DFT results

With r2SCAN, we obtain for Y2TaRu5B2 (P4/mbm, tetragonal) a crystal elongation from the Wulff construction of 1, an ECS flatness of 1, a relative area of the most exposed facet family in the Wulff construction of 24 %, a mean specific surface energy of the Wulff polyhedron of 2.325 J/m^2, a nanoparticle formation energy (size 5 nm) of -0.279 eV atom⁻¹ and a sphericity Ψ of the equilibrium particle shape of 0.96.
Calculations on Y2ScS3 (P-3m1, trigonal) with r2SCAN yield a formation energy per atom of -2.2 eV atom⁻¹.